Simulation summary

PBEsol gives KLiI2 (space group Cmcm) a heat of formation of -1.49 eV per atom.
PBEsol gives LaGd2In (space group P4/mmm) (remark: not the ground state) a heat of formation of -0.27 eV per atom.
HSE06 gives Zr5TaC2N4 (space group P-6m2) (remark: doubtful: it includes the strain energy of another functional's geometry) a heat of formation of -1.37 eV per atom.
r2SCAN+SOC predicts that HfZrTa2N2 (space group Imma) has a heat of formation of -1.25 eV per atom.
HSE06 gives LiInSe2 (space group P-4m2) a heat of formation of -1.01 eV per atom.
vdW-DF-cx predicts that Hf3Si (space group I4/mmm) has a heat of formation of -0.30 eV per atom.
optB88-vdW predicts that Zr4SSe7 (space group P3m1) (remark: doubtful: it includes the strain energy of another functional's geometry) has a heat of formation of -1.46 eV per atom.
WC gives wurtzite SiGe (space group P63mc) a heat of formation of 0.03 eV per atom.
PBEsol gives Ti3AuAl2 (space group P4/mmm) a heat of formation of -0.43 eV per atom.
PBEsol gives HfLi3CuZn (space group R3m) a heat of formation of 0.09 eV per atom.
PBEsol predicts that A-type Y2O3 has a heat of formation of -3.61 eV per atom. When Y2O3 (cubic, Ia-3) is measured, the formation enthalpy is -3.949 eV/atom (298 K).
LDA predicts that ScPt2Al (space group P63/mmc) (remark: doubtful: it includes the strain energy of another functional's geometry) has a heat of formation of -1.17 eV per atom.
r2SCAN gives CsKH4N2 (space group Pm) a heat of formation of -0.39 eV per atom.
PET-OMat-S (machine-learned potential) gives Sn2GeSi (space group C2) a heat of formation of 0.08 eV per atom.
rMS-RPBEl predicts that In6AsSb5 (space group Pmm2) has a heat of formation of -0.12 eV per atom.
r2SCAN predicts that Si3C (space group P31m) has a heat of formation of 0.07 eV per atom.
AM05 predicts that Sn3Se2Te (space group C2/c) (remark: doubtful: it includes the strain energy of another functional's geometry) has a heat of formation of -0.35 eV per atom.
r2SCAN+rVV10+SOC predicts that Li2SnI6 (space group R-3) has a heat of formation of -1.10 eV per atom.
rMS-RPBEl gives Cu2AgZn (space group P4/mmm) a heat of formation of -0.01 eV per atom.
HSE06 gives Sr2AlTaO6 (space group P4/mmm) a heat of formation of -3.16 eV per atom.
HSE06 gives CaZnAl (space group P-62m) a heat of formation of -0.26 eV per atom.
r2SCAN gives HfSi3C4 (space group P-4m2) a heat of formation of -0.20 eV per atom.
WC gives CsBiSeS (space group Cm) (remark: doubtful: it includes the strain energy of another functional's geometry) a heat of formation of -0.79 eV per atom.
PBEsol gives GdNiO3 (space group R-3c) a heat of formation of -2.25 eV per atom.